Simulation summary

Q: What does hybrid DFT (HSE06) give for P on Si's site next to a vacancy of C in 4H-SiC [P63mc] (4H polytype, charge 0, spin 1/2, on the quasi-cubic site of C and the quasi-cubic site of Si, about Cs symmetry, nucleus: Si with 3 C at 1.89 Å, with the most spin) (remark: the isotropic part lacks core polarization)?
A: The Si-29 contact hyperfine constant is -447 MHz and the axial spin-dipolar term b of the ²⁹Si A-tensor (A∥ = a$_{iso}$ + 2b) is -49.4 MHz.

Task: estimate the r2SCAN+rVV10 result for a substrate-free alpha-Al$_2$O$_3$ film (R$\bar{3}$c corundum) with (11$\bar{2}$0) orientation and 6 layers of cations (top and bottom surfaces each with 1 NH$_3$ added per 36 Å², Miller indices of the 4.8 × 4.8 × 13.0 Å cell) (remark: not checked against measurements).
Answer: mean Bader charge of the cations in cation layer 1, counted inward from the surface and averaged over the two faces 2.50 e, mean Bader charge of the cations in cation layer 2, counted inward from the surface and averaged over the two faces 2.52 e and mean Bader charge of the cations in cation layer 3, counted inward from the surface and averaged over the two faces 2.52 e